Compound & Space group & Theory & Result \\
\hline
monoclinic Zr$_{7}$HfSi$_{8}$ & C2 & DFT (PBE) & average bond length from Zr to its 7 closest atoms 2.795 Å; average bond length from Hf to its 7 closest atoms 2.788 Å \\
monoclinic ZrHfO$_{4}$ & Pc & DFT (PBEsol) & average bond length from Zr to its 7 closest atoms 2.155 Å; average bond length from Hf to its 7 closest atoms 2.142 Å \\
HfZr3O8 & P1 & DFT (PBEsol) & average bond length from Zr to its 7 closest atoms 2.156 Å \\
monoclinic ScZr$_{3}$Hf$_{4}$Si$_{4}$Ge$_{4}$ & Cm & DFT (PBEsol) & average bond length from Zr to its 7 closest atoms 2.786 Å; average bond length from Sc to its 7 closest atoms 2.780 Å \\
Hf3ZrO8 & P1 & DFT (PBEsol) & average bond length from Zr to its 7 closest atoms 2.154 Å \\
monoclinic Zr$_{3}$Hf$_{5}$Si$_{8}$ & C2 & DFT (PBE) & average bond length from Zr to its 7 closest atoms 2.779 Å; average bond length from Hf to its 7 closest atoms 2.776 Å \\
triclinic Ti$_{2}$ZrHfO$_{8}$ & P1 & DFT (PBE) & average bond length from Zr to its 7 closest atoms 2.153 Å \\